## aluminium nitride, Li-B pair (Li_Al–B_Al), charge 0, spin 1, about C1 symmetry, nucleus: N with 1 B at 1.61 Å, 2 Al at 1.96 to 1.98 Å and 1 Li at 2.33 Å, with the most spin
r²SCAN on HSE06 geometries results
¹⁴N quadrupole coupling constant e²qQ/h: 4.57 MHz
Voronoi atomic spin population ρ: 0.735 electrons